Mn₂As (#129) by r2SCAN meta-GGA (remark: the magnetic order is undecided) => net moment 0.00 μB per atom
La₅Rh₃ (#130) by r2SCAN meta-GGA => net moment 0.00 μB per atom
Ca₆BiS₂ClF₁₀ (#107) by r2SCAN+rVV10 => net moment 0.00 μB per atom
CuZn₂ (#164) by r2SCAN+rVV10 => net moment 0.00 μB per atom
MnSb2S4 (R-3m) by r2SCAN+rVV10 => net moment 0.00 μB per atom
MgSc₂WN₄ (#194) by r2SCAN meta-GGA => net moment 0.00 μB per atom
KNa2PO4 (Pna21) by r2SCAN meta-GGA => net moment 0.00 μB per atom
NaSn₆As₇ (#148) by r2SCAN meta-GGA => net moment 0.00 μB per atom
SrMgSn2O6 (R3) by r2SCAN meta-GGA => net moment 0.00 μB per atom
PaTa₂B₃O₁₂ (#15) by r2SCAN meta-GGA => net moment 0.00 μB per atom
PtTe6 (R-3) by r2SCAN+rVV10 => net moment 0.00 μB per atom
BeZn₈As₆ (#4) by r2SCAN meta-GGA => net moment 0.00 μB per atom